rev-vdW-DF2 gives an ordered monolayer of the alcohol C4H10O (R-OH → RO* + ½ H2, R = butyl) on clean nickel (111) surface (grafting density 3.85 molecules/nm², 1 per simulation cell) (remark: not checked against measurements; uncertain by about 0.2 μB) an adsorbate-induced shift in the spin moment of the FM slab of 0.2 μB per molecule.